Computed values

According to HSE06 on r2SCAN+rVV10 geometries, tetragonal (P42/nmc) ZrO2 with Y on 12.5% of the cation sites and Mo on 6.25% of the cation sites (stress-free, one quasi-random Zr26Y4Mo2O64 cell) (remark: the same calculation in r2SCAN+rVV10 missed its lab check) has a relative energy with respect to the ferroelectric Pca2_1 phase of -29.5 meV per formula unit.